DFT results

With VASP (HSE06 on PBE+U geometries), we obtain for Al12Ga24N36:Zn an activation energy for hole capture of 0.0660 eV and a log10(h⁺ capture coeff.) of -5.33 cm³/s. Calculations on tetragonal Hf4N5 (I4/m, tetragonal) with DFT (r2SCAN) yield a cell volume per atom of 12.6 Å³/atom. With DFT (r2SCAN), we obtain for orthorhombic CaScMg2Si2 (Pmn21, orthorhombic) a cell volume per atom of 20.9 Å³/atom. With hybrid DFT (HSE06), we obtain for tetragonal CdThV2O8 (I-4m2, tetragonal) a calculated E_gap of 4.62 eV.